Computed values

compound	symmetry	system	method	remark	result
NaIr2	Fd-3m	-	HISS	-	volume 16.6 Å³/atom
Sc₆AsPS₄	C2/m	-	r2SCAN+rVV10	-	energy of formation -2.07 eV/atom
Li₄CaP₂	R3̄m	-	PBEsol	-	hole mass (harmonic mean over directions) 0.405 m_e; shear modulus (Hill average) 40.29 GPa; Young's modulus (Hill average) 93.87 GPa; elastic constant C11 115.2 GPa; elastic constant C12 21.90 GPa
Zr₃HfN	Pm3̄m	-	r²SCAN	doubtful: two programs disagree under PBEsol	phonon-limited resistivity at 300 K 31.1 μΩ cm
Rb₂KF₃	I4/mmm	-	MS1	doubtful	hole mass (harmonic mean over directions) 5.968 m_e
NbTiHf₂N₄	P2/m	-	PBEsol	-	lowest optical phonon at the zone centre (negative if imaginary) 90.64 cm⁻¹
In4AlAs4Sb	R3m	-	HISS	-	volume 28.1 Å³/atom
tin monophosphide	R3m	-	LDA	-	density of states within about 0.2 eV of the Fermi level 0.080 states/eV per atom
CdMg₃SSeTe₂	Cm	at a pressure of 4 GPa	PBEsol	-	lowest optical phonon at the zone centre (negative if imaginary) 40.40 cm⁻¹; mean electronic relative permittivity 5.753; long-wavelength refractive index (mean over directions) 2.398
CaCd2ZnTe4	R3m	-	r²SCAN	-	energy of formation -0.79 eV/atom
NaGeAs	P6₃mc	-	LDA	doubtful: the gap is so narrow that the bands may be crossed or inverted	calculated band gap 0.11 eV
Ni₈Co	I4/mmm	-	PET-OMat-S (machine-learned potential)	-	bulk modulus 201 GPa
SnTiS₃Se	Pm	-	HSE06+D3(BJ)	doubtful	calculated smallest direct gap 1.080 eV
Ge2SSeTe2	Imm2	-	LDA	without LO-TO splitting	top optical phonon 244 cm-1
Na2CdZn3AlGaSe8	P1	-	MACE-MPA-0 (machine-learned potential)	-	bulk modulus 41 GPa
GaAgYCa	F4̄3m	-	PBEsol	-	volume 23.0 Å³/atom
LuCaSe₂	R3̄m	-	PBEsol	-	calculated band gap 0.00 eV
CaAg	Cmcm	-	PBEsol	-	phonon-limited resistivity at 300 K 10.1 μΩ cm
Al₅CuY	P4/mmm	-	MACE-MPA-0 (machine-learned potential)	-	energy of formation -0.29 eV/atom
FeV₃	Pm3̄n	under biaxial strain of -2.25% in the (001) plane	HSE06	-	lowest optical phonon at the zone centre (negative if imaginary) 174.8 cm⁻¹
Na₂KCsSe₂	P4mm	-	r²SCAN	-	hole mass (harmonic mean over directions) 1.246 m_e
PtSnTiS₆	P3m1	+5.4% shear deformation between [11̄00] and [112̄0]	optB88-vdW	doubtful: the cells may differ in a second way, such as a distortion that only some of them made, so their differences needn't come from the stated change	energy relative to the unstrained cell 10.01 meV/atom
CoMnHfGe	F4̄3m	-	HSE06	without LO-TO splitting	top optical phonon 285 cm-1
HfSi₅C₆	R3	under biaxial strain of +3% in the (0001) plane	PBEsol	-	volume 11.6 Å³/atom
NiV	Pm3̄m	-	PET-OMat-S (machine-learned potential)	-	energy of formation 0.01 eV/atom
Pt₅ScSi	P4/mmm	-	r2SCAN+SOC	-	energy of formation -0.98 eV/atom
Co₄AsP₃SeS₃	R3	-	PBE0-1/3	-	bulk modulus 147 GPa
orthorhombic tungsten diphosphide	-	under biaxial strain of +1% in the (001) plane	r²SCAN	-	density of states within about 0.2 eV of the Fermi level 0.177 states/eV per atom; energy relative to the unstrained cell 3.833 meV/atom; mean in-plane stress, positive in tension 4.054 GPa
Sc3BC3	P4/mmm	-	HSE06	-	energy of formation -0.66 eV/atom
Al₆SbAsTe₄	C2/m	-	HISS	-	volume 23.0 Å³/atom
Zn₂Cu₂Ca	I4/mmm	-	r2SCAN+SOC	-	energy of formation -0.16 eV/atom
Cd₃MgSeTe₃	Pmm2	ε_[010] = -2%, uniaxial	r²SCAN	without LO-TO splitting	top optical phonon 273 cm-1